Compound  Symmetry  System  Theory  Remark  Result  experiment
TiSb2O6F2  P-3  -  r2SCAN  doubtful  harmonic mean of the directional hole effective masses 4.288 m₀  -
HfMoS3Te  P3m1  at 4 GPa  rVV10  -  DOS near E_F (about ±0.2 eV) 0.670 states/eV per atom  -
HgPbS  P3m1  -  r2SCAN  -  average volume per atom 29.1 Å3/atom  -
OsGaTl  I4mm  -  PET-OMat-S (machine-learned potential)  -  average volume per atom 18.4 Å3/atom  -
LaYPtCu  Amm2  on the lattice of LaYPtPd  HSE06  -  DOS near E_F (about ±0.2 eV) 0.612 states/eV per atom; mean Fermi speed 4.609 10⁵ m/s  -
Nb3Mo3Al2C4  P3m1  -  PET-MAD-S 1.6 (machine-learned potential)  -  compression modulus 192 GPa  -
LaVO4  Pban  -  PET-OMAD-S (machine-learned potential)  -  lowest optical phonon frequency at Γ (imaginary shown as negative) 81.13 cm⁻¹  -
NiSn  P63/mmc  +1.5% uniaxial strain along [0001]  HSEsol  -  lowest optical phonon frequency at Γ (imaginary shown as negative) 140.3 cm⁻¹  -
LaLu3O6  Pmn21  -  HSE06  -  computed bandgap energy 3.93 eV  -
AgY2AsTe2  I-4m2  -  PBEsol  -  Debye temperature from elastic constants 95.71 K  -
rocksalt cesium bromide  Fm-3m  -  PET-OMAD-S (machine-learned potential)  -  Hill-averaged Poisson ratio 0.302; longitudinal acoustic velocity (polycrystalline average) 2.259 km s⁻¹; aggregate shear-wave velocity V_S 1.204 km s⁻¹; Debye temperature from elastic constants 111.4 K  CsBr (CsCl structure, Pm-3m): Poisson's ratio = 0.266 (polycrystal, 298 K, Voigt-Reuss-Hill average of single-crystal constants, from single-crystal elastic constants), longitudinal speed of sound = 2.464 km/s (polycrystal, derived from elastic constants and density, VRH average), transverse speed of sound = 1.393 km/s (polycrystal, derived from elastic constants and density, VRH average); CsBr (Pm-3m): Debye temperature = 148 K
Hf6Mo3Tl2In  Cmmm  -  PBEsol  -  longitudinal acoustic velocity (polycrystalline average) 3.939 km s⁻¹; aggregate shear-wave velocity V_S 2.024 km s⁻¹; Debye temperature from elastic constants 250.1 K  -
InPtAl5  P4/mmm  -  HSE06  doubtful: the k-mesh, or the interpolation on it, may be too coarse  DOS near E_F (about ±0.2 eV) 0.332 states/eV per atom  -
YNi2Al  P4/mmm  -  PBEsol  -  ρ_0λ averaged over transport directions 9.232 10⁻¹⁶ Ω m²; (ρλ)_ab 9.809 10⁻¹⁶ Ω m²; c-axis resistivity–mean free path product 8.260 10⁻¹⁶ Ω m²; Hill-averaged Poisson ratio 0.342; longitudinal acoustic velocity (polycrystalline average) 5.115 km s⁻¹; aggregate shear-wave velocity V_S 2.504 km s⁻¹  -
NbWMoS6  Cm  -  GFN1-xTB (tight binding)  -  computed bandgap energy 0.00 eV  -
Sr2RuGa  R3m  -  LDA  -  DOS near E_F (about ±0.2 eV) 0.833 states/eV per atom; mean Fermi speed 3.409 10⁵ m/s  -
K4H2ClBr  P2/m  +1.5% biaxial strain in the (001) plane  HSE06  -  longest K–X distance (X = first-shell neighbor) 3.230 Å; out-of-plane strain ε_⊥ for the (001) orientation -1.063 %  -
Au2PdIn  I4/mmm  -  PBEsol  -  ρ_0λ averaged over transport directions 9.153 10⁻¹⁶ Ω m²; (ρλ)_ab 8.969 10⁻¹⁶ Ω m²; c-axis resistivity–mean free path product 9.547 10⁻¹⁶ Ω m²; Hill-averaged Poisson ratio 0.417  -
tungsten  P6/mmm  -  HSE06  without LO-TO splitting  maximum zone-center phonon frequency (no LO-TO splitting) 157 cm⁻¹  -
IrNiCu  I4mm  -  PBEsol  -  DOS near E_F (about ±0.2 eV) 1.306 states/eV per atom; mean Fermi speed 2.619 10⁵ m/s; isotropic shear modulus μ (Hill approximation) 99.22 GPa; Young's modulus (Voigt–Reuss–Hill average) 262.0 GPa; stiffness matrix element C11 400.6 GPa; stiffness matrix element C12 165.5 GPa  -
Hf2ZrWN4  P3m1  -  r2SCAN  -  bulk resistivity at room temperature 64.8 μΩ cm  -
Fr2TlInBr6  Fm-3m  -  PET-MAD-S 1.6+D3(BJ) (machine-learned potential)  -  average volume per atom 38.4 Å3/atom  -
FrLuTe2  P63/mmc  -  PBEsol  -  stiffness matrix element C13 19.82 GPa; stiffness matrix element C33 61.86 GPa; stiffness matrix element C44 20.30 GPa; Hill-averaged Poisson ratio 0.256; longitudinal acoustic velocity (polycrystalline average) 2.731 km s⁻¹; aggregate shear-wave velocity V_S 1.564 km s⁻¹  -
Cs2AgTlCl4F2  I4/mmm  -  HSE06  -  computed bandgap energy 1.32 eV  -